parallel bilayer of BN in Ab Ab stacking, compressive normal stress of 2 GPa across the layers, letters run bottom to top, capital letters denote anions by optB86b-vdW (remark: not checked against measurements; sensitive to the choice of valence shells) -> energy (enthalpy) relative to Ab Bc stacking 45.59 meV per unit cell, d_int (distance between the layers' facing atomic planes) 3.375 Å